Q: What does HISS give for the B_Si–H complex near the interface between SiO2 and the polar faces of 4H-SiC (3.7 Å from the SiO2/4H-SiC(0001) Si-face interface (interface 1), on the 4H-SiC side) (remark: one site in one model; not checked against measurements)?
A: The passivation reaction energy (negative if exothermic) exchanging atoms with H2 molecules (Fermi level at mid-gap of 4H-SiC) is -0.69 eV.